With r2SCAN+rVV10, we obtain for ordered CdTe₀.₂₅Se₀.₇₅ in Pmm2, orthorhombic a mean Bader atomic volume of cadmium of 22.8 Å3, a mean Bader atomic volume of tellurium of 42.9 Å3 and a mean Bader atomic volume of selenium of 35.0 Å3.
Calculations on C16H16N4O4 in P-1 with r2SCAN+rVV10 yield a mean Bader atomic volume of carbon of 9.1 Å3, a mean Bader atomic volume of hydrogen of 4.0 Å3, a mean Bader atomic volume of oxygen of 16.2 Å3 and a mean Bader atomic volume of nitrogen of 15.4 Å3.
With r2SCAN, we obtain for Ti6In2H in Fm-3m a mean Bader atomic volume of titanium of 14.2 Å3, a mean Bader atomic volume of indium of 26.9 Å3 and a mean Bader atomic volume of hydrogen of 6.0 Å3.
Calculations on C18H9Cl3N6O3 in P-1 with r2SCAN+rVV10 yield a mean Bader atomic volume of carbon of 8.9 Å3, a mean Bader atomic volume of hydrogen of 6.2 Å3, a mean Bader atomic volume of oxygen of 14.2 Å3, a mean Bader atomic volume of nitrogen of 15.9 Å3 and a mean Bader atomic volume of chlorine of 30.7 Å3.
Calculations on LiHgRhF₆ in P3̄1c, trigonal with r2SCAN yield a mean Bader atomic volume of lithium of 2.9 Å3, a mean Bader atomic volume of mercury of 18.3 Å3, a mean Bader atomic volume of rhodium of 11.9 Å3 and a mean Bader atomic volume of fluorine of 13.7 Å3.
With r2SCAN+rVV10, we obtain for C₈H₁₈Cu₂I₂N₂ in P2₁/c, monoclinic a mean Bader atomic volume of nitrogen of 8.4 Å3, a mean Bader atomic volume of hydrogen of 6.7 Å3, a mean Bader atomic volume of copper of 16.5 Å3, a mean Bader atomic volume of carbon of 8.0 Å3 and a mean Bader atomic volume of iodine of 50.3 Å3.
Calculations on Sn₄Sb₂AsSe in Fmm2, orthorhombic with r2SCAN+rVV10 yield a mean Bader atomic volume of tin of 24.4 Å3, a mean Bader atomic volume of antimony of 30.8 Å3, a mean Bader atomic volume of arsenic of 27.9 Å3 and a mean Bader atomic volume of selenium of 30.1 Å3.
Calculations on Mg₅AuIn₂ in Pbam, orthorhombic with r2SCAN yield a mean Bader atomic volume of magnesium of 7.7 Å3, a mean Bader atomic volume of gold of 42.4 Å3 and a mean Bader atomic volume of indium of 44.3 Å3.
Calculations on HfNb₂Pd₉ in I4/mmm, tetragonal with r2SCAN yield a mean Bader atomic volume of hafnium of 12.5 Å3, a mean Bader atomic volume of niobium of 12.9 Å3 and a mean Bader atomic volume of palladium of 16.4 Å3.
Calculations on La2AuZn in Pmma with r2SCAN yield a mean Bader atomic volume of lanthanum of 24.2 Å3, a mean Bader atomic volume of gold of 31.6 Å3 and a mean Bader atomic volume of zinc of 26.8 Å3.
Calculations on ScRu in Imma, orthorhombic with r2SCAN yield a mean Bader atomic volume of scandium of 10.6 Å3 and a mean Bader atomic volume of ruthenium of 22.6 Å3.
With r2SCAN, we obtain for ScGa2Ge in P4/mmm a mean Bader atomic volume of scandium of 11.2 Å3, a mean Bader atomic volume of gallium of 18.4 Å3 and a mean Bader atomic volume of germanium of 21.4 Å3.
With r2SCAN, we obtain for tricobalt tetrasulfide in C2/m, monoclinic a mean Bader atomic volume of cobalt of 9.9 Å3 and a mean Bader atomic volume of sulfur of 16.4 Å3.
Calculations on YFe₂BC in Cmcm, orthorhombic with r2SCAN yield a mean Bader atomic volume of yttrium of 12.7 Å3, a mean Bader atomic volume of iron of 11.3 Å3, a mean Bader atomic volume of boron of 11.9 Å3 and a mean Bader atomic volume of carbon of 12.4 Å3.
With r2SCAN+rVV10, we obtain for SrY6OsBr12 in R-3 a mean Bader atomic volume of strontium of 19.2 Å3, a mean Bader atomic volume of yttrium of 16.2 Å3, a mean Bader atomic volume of osmium of 37.8 Å3 and a mean Bader atomic volume of bromine of 39.6 Å3.
Calculations on Ag₂CuF₆ in P2₁/c, monoclinic with r2SCAN+U yield a mean Bader atomic volume of silver of 16.1 Å3, a mean Bader atomic volume of copper of 9.4 Å3 and a mean Bader atomic volume of fluorine of 14.8 Å3.
With r2SCAN+U, we obtain for Zn₂MnTa₂O₈ in C2/c, monoclinic a mean Bader atomic volume of zinc of 9.5 Å3, a mean Bader atomic volume of manganese of 9.8 Å3, a mean Bader atomic volume of tantalum of 9.3 Å3 and a mean Bader atomic volume of oxygen of 12.8 Å3.
With r2SCAN, we obtain for Y₄IrTe in Pnma, orthorhombic a mean Bader atomic volume of yttrium of 20.0 Å3, a mean Bader atomic volume of iridium of 39.4 Å3 and a mean Bader atomic volume of tellurium of 40.6 Å3.
Calculations on CaPd₃P in Aea2, orthorhombic with r2SCAN yield a mean Bader atomic volume of calcium of 13.3 Å3, a mean Bader atomic volume of palladium of 20.3 Å3 and a mean Bader atomic volume of phosphorus of 14.9 Å3.
Calculations on NiPtCuSn in Pmmm with r2SCAN yield a mean Bader atomic volume of nickel of 11.8 Å3, a mean Bader atomic volume of platinum of 18.9 Å3, a mean Bader atomic volume of copper of 11.3 Å3 and a mean Bader atomic volume of tin of 15.1 Å3.
With r2SCAN, we obtain for CaY₂ScCo in P4/mmm, tetragonal a mean Bader atomic volume of calcium of 19.8 Å3, a mean Bader atomic volume of yttrium of 27.5 Å3, a mean Bader atomic volume of scandium of 22.8 Å3 and a mean Bader atomic volume of cobalt of 45.2 Å3.
With r2SCAN, we obtain for α-LiAlSiO₄ in R3, rhombohedral a mean Bader atomic volume of lithium of 3.1 Å3, a mean Bader atomic volume of aluminum of 3.5 Å3, a mean Bader atomic volume of silicon of 2.8 Å3 and a mean Bader atomic volume of oxygen of 17.0 Å3.
With r2SCAN, we obtain for Sc3FeSi3 in C2/m a mean Bader atomic volume of scandium of 11.6 Å3, a mean Bader atomic volume of iron of 15.4 Å3 and a mean Bader atomic volume of silicon of 22.7 Å3.
Calculations on barium disilicide in P6/mmm, hexagonal with r2SCAN yield a mean Bader atomic volume of barium of 27.6 Å3 and a mean Bader atomic volume of silicon of 24.0 Å3.
With r2SCAN, we obtain for BaMgAu2Al2 in P-3m1 a mean Bader atomic volume of barium of 29.3 Å3, a mean Bader atomic volume of magnesium of 6.0 Å3, a mean Bader atomic volume of gold of 37.8 Å3 and a mean Bader atomic volume of aluminum of 14.1 Å3.
Calculations on MnGeO in P1, triclinic with r2SCAN yield a mean Bader atomic volume of manganese of 11.1 Å3, a mean Bader atomic volume of germanium of 20.5 Å3 and a mean Bader atomic volume of oxygen of 13.0 Å3.
Calculations on LiInAl₂Cl₈ in P3̄m1, trigonal with r2SCAN+rVV10 yield a mean Bader atomic volume of lithium of 3.8 Å3, a mean Bader atomic volume of indium of 31.3 Å3, a mean Bader atomic volume of aluminum of 4.5 Å3 and a mean Bader atomic volume of chlorine of 34.5 Å3.
Calculations on Eu2SnO4 in Pbam with r2SCAN yield a mean Bader atomic volume of europium of 17.8 Å3, a mean Bader atomic volume of tin of 11.1 Å3 and a mean Bader atomic volume of oxygen of 13.8 Å3.
With r2SCAN, we obtain for TbNiSi₂ in Cmcm, orthorhombic a mean Bader atomic volume of terbium of 16.1 Å3, a mean Bader atomic volume of nickel of 14.7 Å3 and a mean Bader atomic volume of silicon of 16.9 Å3.
With r2SCAN, we obtain for Zr₂CoGa₃ in P6₃/mmc, hexagonal a mean Bader atomic volume of zirconium of 15.7 Å3, a mean Bader atomic volume of cobalt of 15.2 Å3 and a mean Bader atomic volume of gallium of 16.8 Å3.
Calculations on Sc5Mg2RuIr2 in P4/mbm with r2SCAN yield a mean Bader atomic volume of scandium of 12.5 Å3, a mean Bader atomic volume of magnesium of 16.5 Å3, a mean Bader atomic volume of ruthenium of 34.3 Å3 and a mean Bader atomic volume of iridium of 36.0 Å3.
Calculations on cerium tritelluride in Cmcm, orthorhombic with r2SCAN+rVV10 yield a mean Bader atomic volume of cerium of 21.2 Å3 and a mean Bader atomic volume of tellurium of 34.7 Å3.